| compound | system | functional | remark | work function with the adsorbate [eV] |
|---|---|---|---|---|
| bare Cu(111) | intact adsorbed BuPO3H2, coverage 0.67 per nm² | r2SCAN on r2SCAN+rVV10 geometries | - | 4.20 |
| bare (111)-oriented aluminum surface | adsorbed product of the step TaCl5 → TaCl4* + Cl*, adsorbed at an areal density of 0.91/nm² | r2SCAN on r2SCAN+rVV10 geometries | the product may have lower forms | 4.98 |
| Ru(0001) surface with a 1/4 ML p(2×2) oxygen adlayer in hcp hollow sites | intact adsorbed Cr(CO)6, adsorbed at an areal density of 0.99/nm² | r2SCAN on r2SCAN+rVV10 geometries | at best metastable, as a reacted form is lower | 5.23 |
| bare (111)-oriented platinum surface | intact adsorbed C2H4, adsorbed at an areal density of 0.94/nm² | r2SCAN on r2SCAN+rVV10 geometries | - | 5.25 |